compound	system	functional	remark	result
complexation reaction [Cu(NO3)(H2O)3] + NO3⁻ → [Cu(NO3)2(H2O)2]⁻ + H2O in water	ligand, in any protonation state: nitrate	ωB97M-V/SMD//B3LYP-D4 with 12 explicit outer waters	this method missed its lab check; the method's mean absolute error on like measurements is 1.8 log units	log10 K_assoc at T = 25 °C 0.2; standard reaction Gibbs energy at 25 °C -1.0 kJ/mol
monolayer MoS2, after replacing 2.9 S per nm² by 2 O each	1.40 nm² cell	r2SCAN+rVV10	a rebuilt layer, which a real surface needn't reach; this coverage is unstable against its neighbours, or a lower structure was missed	mean Bader charge before modification of surface Mo bonded to 1 O of the added atoms 1.33 e; ⟨q_Bader⟩ after modification, surface Mo coordinated by 1 added O 1.46 e; d_bb(Mo–S), mean over intact back bonds, before modification, surface Mo bonded to 1 added O 2.403 Å; mean Mo–S back-bond length after modification, intact back bonds of surface Mo bonded to 1 added O 2.405 Å